Task: estimate the LDA result for rhombohedral Zr3Nb3Hg2 (space group R32) (superlattice period 1 + 1).
Answer: ΔEf -0.12 eV atom⁻¹

Task: estimate the MACE-MPA-0 (machine-learned potential) result for rhombohedral K2SeBr3Cl3 (space group R-3m) (superlattice period 2 + 2).
Answer: ΔEf -1.14 eV atom⁻¹

Q: What does PET-MAD-S 1.6 (machine-learned potential) give for rhombohedral La2CF (space group R-3m)?
A: The ΔEf is -1.73 eV atom⁻¹.

Q: What does r2SCAN give for monoclinic CoNiGeSi (space group Pm) (remark: doubtful: it includes the strain energy of another functional's geometry)?
A: The ΔEf is -0.32 eV atom⁻¹.

Task: estimate the PET-OMAD-S+D3(BJ) (machine-learned potential) result for monoclinic ordered Mo0.5W0.5SSe0.75Te0.25 (space group Pm) (superlattice period 1 + 1).
Answer: ΔEf -0.79 eV atom⁻¹

Task: estimate the r2SCAN result for orthorhombic AgCu2Sn (space group Pmm2) (remark: doubtful: it includes the strain energy of another functional's geometry).
Answer: ΔEf 0.10 eV atom⁻¹

Q: What does PBE+D3(BJ) give for trigonal ordered Zn0.5Cd0.5Se0.5Te0.5 (space group P3m1) (superlattice period 1 + 1) (remark: doubtful: it includes the strain energy of another functional's geometry)?
A: The ΔEf is -0.54 eV atom⁻¹.

Q: What does PET-OMat-S+D3(BJ) (machine-learned potential) give for CaMgSi (space group Pnma)?
A: The ΔEf is -0.48 eV atom⁻¹.

Task: estimate the PBE result for monoclinic ordered Cd0.75Zn0.25S0.5Te0.25Se0.25 (space group Pm) (superlattice period 2 + 2).
Answer: ΔEf -0.55 eV atom⁻¹

Q: What does PET-OMAD-S (machine-learned potential) give for orthorhombic ordered YAlSi0.5Ge0.5 (space group Amm2) (superlattice period 1 + 1)?
A: The ΔEf is -0.70 eV atom⁻¹.

Q: What does PBE give for a sheet of VTeSe (remark: doubtful: it includes the strain energy of another functional's geometry)?
A: The ΔEf is -0.49 eV atom⁻¹.

Task: estimate the r2SCAN result for cubic TiGe (space group F-43m) (remark: doubtful: it includes the strain energy of another functional's geometry).
Answer: ΔEf 0.35 eV atom⁻¹